formula	case	method	remark	k_B T² d ln k_des/dT for the gaseous product at 250 °C [eV]	log10(k_des/s⁻¹) of the gaseous product at 250 °C
α-cristobalite SiO2(101) with 4.9 Cl per nm²	reaction Cl* + BuSH → SBu* + HCl (BuSH = butanethiol), 1.63 nm² cell, gas at 10 Pa	transition-state theory on HSE06-D3(BJ)//r2SCAN+rVV10	not checked against measurements	0.27	12.3
amorphous HfO2 with 6.7 OH per nm²	reaction O-H* + SiMe3(NMe2) → O-SiMe3* + HNMe2 (SiMe3(NMe2) = (dimethylamino)trimethylsilane), 1.19 nm² cell, gas at 10 Pa	transition-state theory on HSE06-D3(BJ)//r2SCAN+rVV10	not checked against measurements; one patch of a glass that a learned potential made; other bonds change too	0.62	10.7
β-Si₃N₄(0001) with surface group densities of 6.0 nm⁻² (OH) and 6.0 nm⁻² (NH)	reaction Ru(tmm)(CO)3 → Ru(tmm)(CO)2* + CO (Ru(tmm)(CO)3 = tricarbonyl(trimethylenemethane)ruthenium) at a full inhibitor layer of (dimethylamino)trimethylsilane (bound by SiMe3(NMe2) + H* → SiC3H9* + C2H7N; 2.0 per nm²), less one molecule per cell,, A = 1.50 nm², P = 10 Pa	transition-state theory on optB88-vdW//r2SCAN+rVV10	not checked against measurements; the slab has a lower form; with estimated vibrations	0.18	11.8
a-Al₂O₃ (7.2 OH/nm²)	reaction OH* + ethanedithiol → C2H5S2* + H2O (ethanedithiol = 1,2-ethanedithiol), A = 1.11 nm², P = 10 Pa	transition-state theory on optB88-vdW//r2SCAN+rVV10	not checked against measurements; one patch of a glass that a learned potential made; the slab has a lower form	0.46	12.5